First-principles data

## Mg2Cd6S7Se in P3m1
DFT (PBEsol) results
calculated band gap Eg: 0.97 eV

## SrPbGe₂O₆ in Fm3̄m, -1.5% uniaxial strain along [111]
SCAN0 results
calculated band gap Eg: 2.44 eV

## Al₅Ga₂P₆As in R3m, at 1 GPa
HSE06 hybrid DFT results
calculated band gap Eg: 2.03 eV

## V₆Ga₂C in I4/mmm, -1.5% biaxial strain in the (100) plane
BEEF-vdW results
calculated band gap Eg: 0.00 eV

## CdCuTiSe4 in I-4
DFT-LDA results
calculated band gap Eg: 0.00 eV

## CoRu₂Ni in P4/mmm
PBEsol+DMFT results
calculated band gap Eg: 0.00 eV

## K₂HfPoO₆ in Fm3̄m
AM05 results
calculated band gap Eg: 0.00 eV

## Yb₂O₂Te in P3̄m1, at 3 GPa
N12-SX results
remark: 4f levels left out
calculated band gap Eg: 1.14 eV

## Ag₂Co₂TiSe₆ in P3̄1m
DFT (PBEsol) results
calculated band gap Eg: 0.00 eV

## FeSe in R-3m
DFT (PBEsol) results
calculated band gap Eg: 0.00 eV

## Ta₇Co₆ mu phase, at 3 GPa
DFT (PBEsol) results
calculated band gap Eg: 0.00 eV

## RbSmO₂ in R3̄m, -1.5% uniaxial strain along [0001]
HSE06 hybrid DFT results
calculated band gap Eg: 0.00 eV

## hcp aluminum, +3.6% shear strain between [0001] and [11-20]
LAK results
calculated band gap Eg: 0.00 eV
experiment: unstrained Al (phase not stated): band gap = 0 eV (a metal, no gap)

## D0a NbNi₃, +1.5% shear strain between [010] and [100]
r²SCAN+rVV10+SOC results
calculated band gap Eg: 0.00 eV

## 1T-WS2 in P-3m1
revTPSS results
calculated band gap Eg: 0.00 eV
experiment: WS2 (phase not stated): band gap = 1.4 eV (bulk)

## Zn₄MnSe₄Te in I4̄
r²SCANh results
calculated band gap Eg: 2.14 eV

## C₁₄H₁₂O₈S₄ in P1̄, +2% biaxial strain in the (001) plane
rVV10 results
calculated band gap Eg: 0.84 eV

## C₈H₄As₂ in P2₁/c, at 3 GPa
HSE06+D3(BJ) results
remark: doubtful
calculated band gap Eg: 1.17 eV

## Cd₂Sc₃AlO₈ in R3̄m
HSE06 hybrid DFT results
calculated band gap Eg: 4.08 eV

## W₃VS₂Se₄Te₂ in P3m1
PBEsol+SOC results
calculated band gap Eg: 0.00 eV

## Nb₃Ta₂W₃ in Immm
HSE06 hybrid DFT results
calculated band gap Eg: 0.00 eV

## ordered In₀.₂₅Al₀.₇₅P in Amm2, on the lattice of GaAl3P4
HSE06 hybrid DFT results
calculated band gap Eg: 1.93 eV

## C₆H₁₀BrNO₂ in P1̄
rVV10 results
calculated band gap Eg: 4.08 eV

## Cs2YbBrCl3 in Cmme
DD-RSH-CAM results
remark: 4f levels left out
calculated band gap Eg: 7.79 eV